Computed values

silver fluoride (P63/mmc), neutral Ag vacancy (V_Ag), 36 atoms per supercell | PBEsol | density of states N(E) averaged over approximately E_F ± 0.4 eV: 0.640 states/eV per atom
TiMoN (P4/nmm) | PBEsol | B_0: 263 GPa
BeCdHg2Te4 (I-4) | MACE-MPA-0 (machine-learned potential) | V/N: 32.9 Å³ per atom
Zn5SSe2Te2 (I-4m2), (1 0 0)-oriented surface, 8.2-Å-thick slab | HISS+SOC | VBM depth below vacuum: 5.92 eV
Ca3TaO6 (R-3) | v2-sregTM | density of states N(E) averaged over approximately E_F ± 0.4 eV: 0.964 states/eV per atom
Hf5TiPdSb (Pmm2) | r2SCAN | density of states N(E) averaged over approximately E_F ± 0.4 eV: 0.921 states/eV per atom | G_VRH: 58.29 GPa | E_VRH: 151.3 GPa | formation energy referenced to the Pm-3 phases of Ti6PdSb and Hf6PdSb: 14.22 meV/atom | ν (Hill average): 0.298 | v_L (polycrystal): 4.088 km s⁻¹
HfTa5Mo6 (Immm), neutral O at an interstitial site (O_i), pure-element reservoirs, 24-atom supercell | rMS-RPBEl (remark: doubtful: it includes the strain energy of another functional's geometry) | defect formation energy: -2.33 eV
VTaNbC3 (I4mm) | MACE-MPA-0 (machine-learned potential) | elastic constant C44: 153.6 GPa | ν (Hill average): 0.249 | v_L (polycrystal): 7.825 km s⁻¹ | polycrystalline transverse sound velocity: 4.522 km s⁻¹ | θ_D from the mean sound velocity: 678.3 K
Ca2BiSbO6 (R-3) | HSE06 | computed largest E_g near the Fermi energy: 3.671 eV | computed gap between the highest occupied and lowest unoccupied levels: 3.671 eV
Nb5Se2 (I4/mmm) | optPBE-vdW | density of states N(E) averaged over approximately E_F ± 0.4 eV: 0.741 states/eV per atom
HfZr3Ir4Sn4 (Pm) | r2SCAN | average distance from Hf to its 8 nearest neighbors: 2.939 Å | average distance from Zr to its 8 nearest neighbors: 2.956 Å
Ir3Te8 (R-3), Te-site Se (Se_Te) (4-fold site), 1 in every 32 substituted | PET-OMAD-S (machine-learned potential) | energy of substitution: 0.14 eV
La3Ir4P4 (Immm), Ir-site Pt (Pt_Ir) (4-fold site), 1 in every 12 substituted | SCAN+rVV10 | density of states N(E) averaged over approximately E_F ± 0.4 eV: 0.359 states/eV per atom
Sc2W2C3 (C2/m) | LDA (remark: doubtful: it includes the strain energy of another functional's geometry) | heat of formation: -0.51 eV atom⁻¹
Nb2Ru6B (Fm-3m), Nb-site Ta (Ta_Nb), 1 in every 8 substituted | HSE06 | density of states N(E) averaged over approximately E_F ± 0.4 eV: 0.368 states/eV per atom
CsNa2H2F (Immm), (0 1 0)-oriented surface, 4.6-Å-thick slab | HSE06 | computed minimum vertical band gap: 4.173 eV
AcBr2I (Cmcm), (1 1 0)-oriented surface, 8.9-Å-thick slab | PBEsol | electron affinity (EA): 2.82 eV
SnGeSiO6 (P312), neutral O vacancy, 27-atom cell, from the pure elements | PBEsol | defect formation energy: 4.60 eV
Cs2CdGeSO3 (P1) | HSE06 | formation energy referenced to the I-4 phases of Cs2CdGeO4 and Cs2CdGeS4: 3.837 meV/atom
C2N2H5Cl (Cmc21), isolated sheet, thickness of 3 layers | rVV10 (remark: doubtful) | electron affinity (EA): 4.43 eV
TiMo5Pt2 (P-4m2), Ti-site W (W_Ti), 1 in every 4 substituted | HSEsol | density of states N(E) averaged over approximately E_F ± 0.4 eV: 0.758 states/eV per atom
CoNi4Cu5 (C2/m), (100) surface, 12.4 Å film | PET-OMat-S (machine-learned potential) | specific surface energy: 2.06 J m⁻²
RuIrCu3Al5 (Cm) | r2SCAN+SOC (remark: doubtful: it includes the strain energy of another functional's geometry) | heat of formation: -0.46 eV atom⁻¹
B5N4As (Imm2) | HSE06 | density of states N(E) averaged over approximately E_F ± 0.4 eV: 0.007 states/eV per atom
potassium hexabromoiridate(IV) (C2/m), (0 0 1)-oriented surface, 17.8-Å-thick slab | r2SCAN | WF: 5.93 eV
ScRh6As4 (P-6m2), As-site Si (Si_As) (9-fold site), 1 in every 12 substituted | OFR2 (remark: doubtful: it includes the strain energy of another functional's geometry) | energy of substitution: -1.17 eV
VMoS3Se (Cm) | SOGGA11 | magnetic moment per atom: 0.08 Bohr magnetons per atom
WReS3Se (Cm), isolated sheet, thickness of 2 layers | r2SCAN+D3(BJ) | cleaving energy: 0.49 J m⁻²
NiIr2Si2 (C2/m) | SevenNet-l3i5 (machine-learned potential) | G_VRH: 47.16 GPa | E_VRH: 131.2 GPa | ν (Hill average): 0.391 | v_L (polycrystal): 4.699 km s⁻¹ | polycrystalline transverse sound velocity: 1.986 km s⁻¹ | θ_D from the mean sound velocity: 278.3 K
filled skutterudite NdFe4P12, neutral C at an interstitial site (C_i), pure-element reservoirs, 34-atom supercell | PBEsol | defect formation energy: 2.61 eV
CoPt3 (P-6m2), Co-site Fe (Fe_Co), 1 in every 9 substituted | PBEsol | density of states N(E) averaged over approximately E_F ± 0.4 eV: 1.109 states/eV per atom | degree of spin polarisation around E_F: -37.46 % | total spin magnetic moment of the cell: 27.46 μB | highest spin moment of any atom: 3.115 μB
MnFe3PtNi3 (Imm2) | r2SCAN | heat of formation: -0.19 eV atom⁻¹